DFT results

Crystal	Symmetry	Case	Method	Ru Mössbauer isomer shift with respect to ruthenium metal [mm/s]	Ru Mössbauer quadrupole coupling constant e²qQ [mm/s]	Electric field gradient V$_{zz}$ at Ru [×10²¹ V/m²]	Asymmetry parameter η of the Ru EFG tensor
tetragonal Y$_3$RuCu$_2$	P4/mmm, tetragonal	Ru-99 Moessbauer spectrometry	r2SCAN	-0.11	0.22	2.84	0.00
tetragonal MgRu$_2$B$_2$	P4/mbm, tetragonal	Ru-99 Moessbauer spectrometry	r2SCAN	-0.44	0.31	3.96	0.09
LiTlRuBr6	P312	99Ru Mössbauer spectrum	r2SCAN+rVV10	-0.52	-1.44	-18.7	0.00
orthorhombic Ce$_4$RuPt$_3$	Pmm2, orthorhombic	Ru-99 Moessbauer spectrometry	r2SCAN	-0.17	0.72	9.32	0.81
SrCaYRuO6	Pc	99Ru Mössbauer spectrum	r2SCAN	0.07	-0.06	-0.82	0.95
orthorhombic V$_6$WRu	Amm2, orthorhombic	Ru-99 Moessbauer spectrometry	r2SCAN	0.23	0.04	0.45	0.07
orthorhombic Y$_2$RuIrGa$_4$	Amm2, orthorhombic	Ru-99 Moessbauer spectrometry	r2SCAN	-0.27	-0.20	-2.53	0.60
monoclinic BaCuRuF$_7$	Cc, monoclinic	Ru-99 Moessbauer spectrometry	r2SCAN	-0.74	-1.54	-19.9	0.08